Calculated properties

Calculations on a neutral gallium-site vacancy (V_Ga) in HgCd4Ga2Se8 (mercury cadmium gallium selenide) in I-4m2 with r2SCAN+rVV10 yield a net magnetic moment of the vacancy supercell relative to the pristine supercell of 0.00 Bohr magnetons.
With r2SCAN+rVV10, we obtain for a neutral oxygen-site vacancy (V_O) in Tl2TiO3 (thallium titanium oxide) in Pnma a net magnetic moment of the vacancy supercell relative to the pristine supercell of 0.00 Bohr magnetons.
With r2SCAN meta-GGA, we obtain for a neutral La vacancy in La3IrGe2 in Pnma a net magnetic moment of the vacancy supercell relative to the pristine supercell of 0.00 Bohr magnetons.
Calculations on a neutral cadmium-site vacancy (V_Cd) in ordered CdTe0.8Se0.2 in P3m1 with r2SCAN+rVV10 yield a net magnetic moment of the vacancy supercell relative to the pristine supercell of 0.00 Bohr magnetons.
Calculations on a neutral oxygen-site vacancy (V_O) in Ba3Ti3O8 (barium titanium oxide) in Cmmm with r2SCAN meta-GGA yield a net magnetic moment of the vacancy supercell relative to the pristine supercell of 1.89 Bohr magnetons.
With r2SCAN meta-GGA, we obtain for a neutral palladium-site vacancy (V_Pd) in intermetallic MgPd2Au in Fm-3m a net magnetic moment of the vacancy supercell relative to the pristine supercell of 0.00 Bohr magnetons.
With r2SCAN meta-GGA, we obtain for a neutral scandium-site vacancy (V_Sc) in ScNiGe (scandium nickel germanide) in Pnma a net magnetic moment of the vacancy supercell relative to the pristine supercell of 0.00 Bohr magnetons.
With r2SCAN meta-GGA, we obtain for a neutral N vacancy in Ca4Al2N in Cmmm a net magnetic moment of the vacancy supercell relative to the pristine supercell of 0.00 Bohr magnetons.